Simulation summary

We ran PBEsol on a neutral bismuth-on-platinum antisite defect in PtBiSb (P2$_{1}$3) (relative to the pure elements, supercell of 24 atoms) and found that its defect formation energy is 2.78 eV.
When neutral hydrogen in an interstitial position in Ca$_{2}$Pt$_{4}$NiGe$_{3}$ (P-4m2) (relative to the pure elements, supercell of 30 atoms) is calculated with optPBE-vdW (remark: doubtful: it includes the strain energy of another functional's geometry), the defect formation energy is 0.16 eV.
We ran WC on the (110) surface of VPt (P4/mmm) (17.0 Å film) and found that its DOS near E$_{F}$ (about ±0.2 eV) is 0.923 states/eV per atom.
When V$_{2}$Pd$_{3}$ (Cmcm) is calculated with PBEsol, the cell volume per atom is 13.8 A^3/atom.